Task: estimate the r2SCAN+rVV10 with HSE06 band edges result for Ho on Ag's site in AgZnGaTe3 (space group Cm) (in the growth that favours it most) (remark: further charges may be stable).
Answer: formation energy with Fermi level at valence band top (charge +2) 1.67 eV, formation energy with Fermi level at valence band top (charge +1) 2.50 eV and formation energy with Fermi level at valence band top (charge 0) 3.10 eV